Formula	Space group	Case	Theory	Remark	Result
adsorbate-free TiN(111) ending in a top layer of Ti	-	etch step ClF3(g) → Cl (on 3 Ti) + 3 F (each on 3 Ti) (ClF3 breaking its Cl-F bond), 0.93 nm^2 surface supercell	r2SCAN+rVV10	not checked against measurements; its electronic state is in doubt; r2SCAN+rVV10's magnetism here may be an artefact	reaction energy (from the separated reactants to the product) -18.30 eV
wurtzite ZnO	P63mc	Re on Zn's site, net spin 2 μB at charge +3 and 3 μB at charge +2	HSE06 hybrid DFT	from an extrapolated curve; such barriers missed their lab check, and real ones can be far lower	classical capture barrier from the configuration-coordinate curves (electron capture at charge +3) 0.12 eV; Marcus capture barrier (electron capture at charge +3) 0.12 eV; Marcus capture barrier (hole capture at charge +2) 0.11 eV
MgO(111) with a bridging OH density of 13.1 nm⁻²	-	gain peak (mostly the rock of CH3 bonded to N) in the infrared difference spectrum (after less before, reacting groups only, field normal to the surface, 20 cm-1 line width) of the step O-H* + Hf(NMe2)4 → O-Hf(NMe2)3* + HNMe2, supercell cross-section 0.9 nm²	r2SCAN+rVV10	not checked against measurements; the product may have lower forms	infrared intensity gained (per cell, as that of one line of the same height) 12 km/mol
WC	P-6m2	interstitial P, another low site, P next to 3 C, 1.68 Å from the nearest ideal C site	RPBE on rescaled r2SCAN geometries	not checked against measurements; the small cell strains the interstitial, raising its energy	relative energy (above r2SCAN's most stable site, which has P next to 6 W and 9 C, host C displaced off the lattice sites; without zero-point energy) 0.46 eV
4H-SiC	P6₃mc	Hg at the Si position (HgSi), 4H polytype, charge +1, spin 3/2, on the hexagonal site of Si, about C3v symmetry, nucleus: Si with 4 C at 1.86 to 1.89 Å, 1.86 Å from the atom with the most spin, mean of 6 alike	HSE06 hybrid DFT	-	net spin on the atom (in its Voronoi cell) 0.009 electrons; net s spin on the atom (in its PAW sphere) -0.002 electrons; net p spin on the atom (in its PAW sphere) -0.004 electrons; net d spin on the atom (in its PAW sphere) 0.010 electrons
single Ti atom on pristine α-Al₂O₃(0001)	-	-	rev-vdW-DF2	the same calculation in r2SCAN+rVV10 missed its lab check on metal adatoms	adsorption energy from the free atom (negative if bound) -3.485 eV
wurtzite-type GaN containing 2.08 at.% substitutional arsenic on an anion basis	-	no external stress, supercell composition Ga₄₈N₄₇As	r2SCAN+rVV10	-	mean bond length of As 2.255 Å
Si(NH₂)₃-NH₂ + H₃O⁺ acid hydrolysis reaction in water (Si–N cleavage, silicon nitride cluster model)	-	associative attack at 1 molar etchant, with 2 more water molecules included explicitly	r2SCAN-D4/SMD//B3LYP-D4	this method missed its lab check	Gibbs energy of the reactant complex relative to the separated reactants (25 °C) -37.8 kJ/mol; Gibbs energy of the first transition state relative to the separated reactants (Si-O forms, 25 °C) -21.7 kJ/mol; Gibbs energy of the first intermediate relative to the separated reactants (adduct, 25 °C) -37.3 kJ/mol; Gibbs energy of the second transition state relative to the separated reactants (3 H transfers, 25 °C) -37.5 kJ/mol; Gibbs energy of the second intermediate relative to the separated reactants (adduct, 25 °C) -109.0 kJ/mol; Gibbs energy of the third transition state relative to the separated reactants (Si-N breaks, 25 °C) -71.1 kJ/mol
amorphous Ga-Zn oxide (Ga:Zn = 5:1)	-	H atom (of a hydroxyl; nearest O at 0.988 and 1.72 Å; its O has Ga at 1.92 Å (which has 5 O), Ga at 1.94 Å (4 O)) at an O vacancy holding two H (charge +2; as one H on metal and a hydroxyl; the missing O was bonded to 3 Ga; nearest metals Ga at 1.9 Å, Ga at 2.0 Å, Ga at 2.1 Å, Zn at 3.0 Å and Ga at 3.1 Å)	HSE06 on r2SCAN geometries	such values missed their lab check, which had only other elements; a learned potential made the glass	quadrupole coupling C_Q of ²H 0.220 MHz; field-gradient asymmetry η 0.11
Hg substituting for Al at the Σ7 (321)[1̄11] symmetric tilt grain boundary in fcc Al	-	1 Hg per 0.30 nm² of GB, tension ⊥ GB, 0 K, fixed lateral cell, 52-site bicrystal, min. lateral size 4.9 Å, GB–GB distance 14 Å, ε = 0 at the clean bicrystal's length	r2SCAN meta-GGA	not fully relaxed	radius of the largest void, to the nearest nucleus (at 21% strain) 3.2 Å; largest lateral slip between neighbouring atoms (at 21% strain) 2.3 Å
non-crystalline In-Zn oxide of metal composition In:Zn = 5:1	-	O atom (bonded to 4 In; 2.90 Å from the defect) at interstitial H (charge -1; as H on metal; nearest metals In at 1.9 Å, In at 1.9 Å, In at 3.1 Å, In at 3.3 Å and Zn at 3.4 Å)	r2SCAN meta-GGA	such values missed their lab check; a learned potential made the glass; usually not the lowest form at this charge	quadrupole coupling C_Q of ¹⁷O 2.14 MHz; field-gradient asymmetry η 0.74
(101) surface of α-cristobalite SiO₂ with 4.9 Q³ silanols per nm²	-	reaction Ta-O-H* + SiH(NMe2)3 → Ta-O-SiH(NMe2)2* + HNMe2 (next cycle's ligand exchange; following O-H* + TaCl5 → O-TaCl4* + HCl and then O-TaCl4* + H2O → O-TaCl3(OH)* + HCl and then O-TaCl3(OH)* + H2O → O-TaCl2(OH)2* + HCl and then O-TaCl2(OH)2* + H2O → O-TaCl(OH)3* + HCl and then O-TaCl(OH)3* + H2O → O-Ta(OH)4* + HCl; the grafted Ta is bonded to one O and one OH of the surface), slab area 1.63 nm² per cell	rev-vdW-DF2//r2SCAN+rVV10	not checked against measurements	adsorption energy before reaction (negative if bound) -1.25 eV; reaction energy (from the separated reactants to the separated products) -0.95 eV; reaction energy (from the separated reactants to the separated products, at the best site found) -1.11 eV; reaction energy (from the separated reactants to the adsorbed products, before desorption) -1.33 eV; desorption energy of the gaseous product 0.39 eV
interstitial Si near the interface of Si4O5N2 on Si(001)	-	0.3 Å from interface 1 on the a-Si₄O₅N₂ side, q = +2: 1 N + 3 Si neighbours, q = -2: 1 O + 2 Si neighbours	TASK	one site in one model; includes a wider rearrangement of the stack; the defect moves or rebonds away from this site; not converged with the cell's size; a charge may be bound only by the small cell; the same calculation in HSE06 missed its lab check	effective correlation energy U (charge 0) 3.66 eV
a single W adatom on Cu(100) with Mg in a quarter of its top layer	-	-	transition-state theory on r2SCAN+rVV10	not checked against measurements; a lower route may have been missed; the adatom is metastable, as it's lower once it enters or rearranges the surface; functionals disagree on its spin; the added element's arrangement is assumed; the prefactor is assumed, and may be tenfold off	rate per path of exchange with a surface atom (25 °C) 920 s⁻¹; rate per path of exchange with a surface atom (100 °C) 75000 s⁻¹; rate per path of exchange with a surface atom (250 °C) 1.1e+07 s⁻¹; rate per path of exchange with a surface atom (400 °C) 1.8e+08 s⁻¹
BAs:C (F-43m, N_C = 5.7×10²⁰ cm⁻³, 1.56% of B sites)	-	neutral dopants in a periodic supercell, undoped r2SCAN lattice parameters, without SOC	HSE06 on r2SCAN geometries	not checked against measurements	shift on doping of the lowest level into which the conduction band edge splits -0.129 eV; spectral weight of the lowest level into which the conduction band edge splits 67 %; shift on doping of the second-lowest level into which the conduction band edge splits 0.003 eV; spectral weight of the second-lowest level into which the conduction band edge splits 24 %; shift on doping of the third-lowest level into which the conduction band edge splits 0.521 eV; spectral weight of the third-lowest level into which the conduction band edge splits 8 %
rutile TiO₂	-	Ga at the Ti position paired with the O vacancy (GaTi–VO), charge +1, atom: O with 1 Ga at 1.89 Å and 2 Ti at 1.90 to 2.05 Å, 1.9 Å from the defect	HSE06 ΔSCF on r2SCAN geometries	such values missed their lab check	core-level O 1s binding-energy shift (relative to the perfect crystal) 0.28 eV